We ran PBEsol, fully quasi-harmonic on LuNi₂Al [Fm3̄m, No. 225] and found that its fully quasi-harmonic average linear thermal expansivity at 300 K using the PBEsol functional is 15.2 ×10⁻⁶ K⁻¹.
When rock-salt tin monoarsenide is calculated with PBEsol, fully quasi-harmonic, the fully quasi-harmonic average linear thermal expansivity at 300 K using the PBEsol functional is 18.9 ×10⁻⁶ K⁻¹.